Simulation summary

1. In3Al3S2Te4 in Cm: HSE06+D3 lattice constant a 19.04 Å, lattice constant b 3.978 Å, lattice constant c 10.44 Å, density 4.391 g/cm³, mean distance to the nearest neighbour 2.572 Å, β of the conventional cell 107.0 °
2. La6RhSn2 in P-62m: r2SCAN meta-GGA density of states within about 0.2 eV of the Fermi level 1.302 states/eV per atom
3. Co2Pd3Ni3 in Cm, neutral Ni(Pd) center (next to 4 Co, 5 Ni and 3 Pd), 24-atom cell: HISS (remark: doubtful: the cells may be in different spin or electronic states, so their differences needn't come from the stated change) density of states within about 0.4 eV of the Fermi level 0.264 states/eV per atom, spin polarisation near the Fermi level -17.59 %, net spin moment of the cell 22.11 μB, largest spin moment on one atom 2.014 μB
4. ScFe4Ga in F-43m, Nb(Sc) center, 1 in 4: HSE06 hybrid DFT (remark: doubtful) net spin moment of the cell 40.58 μB
5. Ti3TaC2N2 in R-3m, Zr(Ta) center, 1 in 4: r2SCAN meta-GGA lattice constant a 3.068 Å, lattice constant c 29.98 Å, mean distance from the doped site to its 6 nearest neighbours 2.253 Å, change in volume per atom 1.066 %
6. Ni5In in Cmmm: AM05 net magnetic moment 0.2 μB per atom
7. VW2Cr3 in P4/mmm: DFT (PBEsol) volume 13 Å³ per atom
8. MnCo5 in P4/mmm: DFT-LDA (remark: doubtful) density of states within about 0.2 eV of the Fermi level 1.514 states/eV per atom, spin polarisation near the Fermi level -21.83 %, largest spin moment on one atom 1.494 μB
9. YSc2Cu in Cmcm, (110) surface plane, 8.5 Å film: vdW-DF2 (remark: doubtful: it includes the strain energy of another functional's geometry) surface energy 1.3 J/m²
10. MgCu4In in F-43m, Fe(Cu) center, 1 in 16: r2SCAN meta-GGA substitution energy 0.8 eV
11. Hf2TiCrC4 in C2/m, (010) surface plane, 7.8 Å film: HSE06 hybrid DFT net magnetic moment 0.1 μB per atom
12. BiSbSeTe2, Ge(Sb) center in a sheet, 1 in 7: HSE12s (remark: doubtful) net spin moment of the cell 1 μB
13. AgBSe2 in P1, Sb(Se) center (site 2 of 4), 1 in 16: CAM-B3LYP (remark: doubtful: differences from other cells or methods may come from unequal k-meshes, smearings or other settings) largest spin moment on one atom 0.210 μB
14. SrPt3Si2 in P6_3/mmc: DFT (PBEsol) (remark: doubtful) density of states within about 0.4 eV of the Fermi level 0.412 states/eV per atom
15. TlOCl in Pmmn, sheet, 1 layer: HSE06+D3 cleavage energy 0.2 J/m²
16. CdZn7S7Se in P3m1, neutral S vacancy (site 4 of 7), 48-atom cell, from the pure elements: r2SCAN meta-GGA formation energy 4.3 eV